formula	system	functional	remark	shortest Rh–Rh bond [angstrom]	longest Rh–Rh bond [angstrom]	substrate–adsorbate bond distance d(Rh–Al) [angstrom]
adsorbate-free Rh (111) facet	surface Rh atom (bonded to 9 Rh, and to Al of the adsorbate; level with the adsorbate-free surface's top heavy atom) beside intact adsorbed AlHMe2, adsorption density 1.01 nm⁻²	r²SCAN+rVV10	at best metastable, as a reacted form is lower	2.62	2.80	2.45